| Formula | Symmetry | Functional | Result |
|---|---|---|---|
| tetragonal AgCu2PSe4 | I-42m | PET-MAD-S 1.6 (machine-learned potential) | modulus of rigidity (Hill average) 20.95 GPa; Young's modulus E in the Hill approximation 56.36 GPa; C11 83.44 GPa; C12 55.57 GPa; C13 50.40 GPa; C33 70.96 GPa |
| hexagonal BaAu3B2 (barium gold boride) | P6/mmm | PET-MAD-S 1.6 (machine-learned potential) | modulus of rigidity (Hill average) 32.65 GPa; Young's modulus E in the Hill approximation 89.75 GPa; C11 170.5 GPa; C12 99.29 GPa; C13 89.03 GPa; C33 177.4 GPa |
| trigonal AlIn5P4Sb2 | P3m1 | SevenNet-l3i5 (machine-learned potential) | modulus of rigidity (Hill average) 21.70 GPa; Young's modulus E in the Hill approximation 56.88 GPa; C11 80.47 GPa; C12 33.89 GPa; C13 30.86 GPa; C33 100.3 GPa |
| WFe2Ni | I4/mmm | PET-OMat-S (machine-learned potential) | modulus of rigidity (Hill average) 86.84 GPa; Young's modulus E in the Hill approximation 224.4 GPa; C11 253.4 GPa; C12 171.8 GPa; C13 139.9 GPa; C33 222.6 GPa |
| rhombohedral Zn2InAl3O8 (zinc indium aluminum oxide) | R-3m | PET-OMat-S (machine-learned potential) | modulus of rigidity (Hill average) 82.98 GPa; Young's modulus E in the Hill approximation 213.3 GPa; C11 287.6 GPa; C12 102.2 GPa; C13 92.22 GPa; C33 344.2 GPa |
| orthorhombic AsMgPSi | I2_12_12_1 | PET-MAD-S 1.6 (machine-learned potential) | modulus of rigidity (Hill average) 33.97 GPa; Young's modulus E in the Hill approximation 87.02 GPa; Poisson's ratio (Voigt–Reuss–Hill average) 0.281; vL (polycrystal) 6.131 km s⁻¹; aggregate shear-wave velocity VS 3.385 km s⁻¹; elastic Debye temperature θD 399.8 K |
| monoclinic ScNbS4 (scandium niobium sulfide) | P2/c | PET-MAD-S 1.6 (machine-learned potential) | modulus of rigidity (Hill average) 29.21 GPa; Young's modulus E in the Hill approximation 78.26 GPa; Poisson's ratio (Voigt–Reuss–Hill average) 0.339; vL (polycrystal) 5.740 km s⁻¹; aggregate shear-wave velocity VS 2.830 km s⁻¹; elastic Debye temperature θD 347.4 K |
| Ga2S2Se | Imm2 | r²SCAN | modulus of rigidity (Hill average) 20.90 GPa; Young's modulus E in the Hill approximation 52.67 GPa; Poisson's ratio (Voigt–Reuss–Hill average) 0.260; vL (polycrystal) 3.963 km s⁻¹; aggregate shear-wave velocity VS 2.258 km s⁻¹ |
| Cu2In2Te3S | C2 | PBEsol | modulus of rigidity (Hill average) 21.79 GPa; Young's modulus E in the Hill approximation 57.83 GPa; frequency of the highest optical mode at Γ in the computed cell 291.0 cm-1; enthalpy of mixing ΔH_mix from the I-42d end members CuInS2 and CuInTe2 17.88 meV per atom; Poisson's ratio (Voigt–Reuss–Hill average) 0.327; vL (polycrystal) 3.788 km s⁻¹ |
| cubic Ti-Fe-Ir-Zn compound TiFeIrZn | F-43m | MACE-MPA-0 (machine-learned potential) | modulus of rigidity (Hill average) 68.82 GPa; Young's modulus E in the Hill approximation 183.6 GPa; C11 232.2 GPa; C12 160.1 GPa; C44 105.9 GPa; Poisson's ratio (Voigt–Reuss–Hill average) 0.334 |
| monoclinic PbSeSn4Te4 | Cm | PET-OMat-S (machine-learned potential) | modulus of rigidity (Hill average) 14.06 GPa; Young's modulus E in the Hill approximation 36.14 GPa; frequency of the highest optical mode at Γ in the computed cell 123.0 cm-1; enthalpy of mixing ΔH_mix from the C2/m end members Pb5SeTe4 and Sn5SeTe4 -1.101 meV per atom; Poisson's ratio (Voigt–Reuss–Hill average) 0.285; vL (polycrystal) 2.691 km s⁻¹ |
| monoclinic Nb-Hf compound Nb5Hf | C2/m | PET-OMAD-S (machine-learned potential) | modulus of rigidity (Hill average) 16.63 GPa; Young's modulus E in the Hill approximation 47.90 GPa; Poisson's ratio (Voigt–Reuss–Hill average) 0.440; vL (polycrystal) 3.969 km s⁻¹; aggregate shear-wave velocity VS 1.301 km s⁻¹; elastic Debye temperature θD 167.8 K |
| orthorhombic BaCa2S3 (barium calcium sulfide) | Immm | SevenNet-l3i5 (machine-learned potential) | modulus of rigidity (Hill average) 23.44 GPa; Young's modulus E in the Hill approximation 59.76 GPa; Poisson's ratio (Voigt–Reuss–Hill average) 0.275; vL (polycrystal) 4.934 km s⁻¹; aggregate shear-wave velocity VS 2.749 km s⁻¹; elastic Debye temperature θD 300.2 K |
| hexagonal NbNiSi (niobium nickel silicide) | P6_3mc | PET-OMat-S (machine-learned potential) | modulus of rigidity (Hill average) 86.94 GPa; Young's modulus E in the Hill approximation 226.3 GPa; C11 300.9 GPa; C12 133.0 GPa; C13 146.1 GPa; C33 260.3 GPa |
| tetragonal Mg2HgZnSe4 (magnesium mercury zinc selenide) | I-42m | PET-MAD-S 1.6+D3(BJ) (machine-learned potential) | modulus of rigidity (Hill average) 18.98 GPa; Young's modulus E in the Hill approximation 50.76 GPa; C11 67.84 GPa; C12 44.79 GPa; C13 44.36 GPa; C33 65.06 GPa |
| monoclinic ordered Cs0.75Rb0.25Br2 | Cm | PBEsol | modulus of rigidity (Hill average) 3.13 GPa; Young's modulus E in the Hill approximation 8.51 GPa; frequency of the highest optical mode at Γ in the computed cell 213.6 cm-1; enthalpy of mixing ΔH_mix from the C2/m end members CsBr2 and RbBr2 1.904 meV per atom; Poisson's ratio (Voigt–Reuss–Hill average) 0.360; vL (polycrystal) 1.998 km s⁻¹ |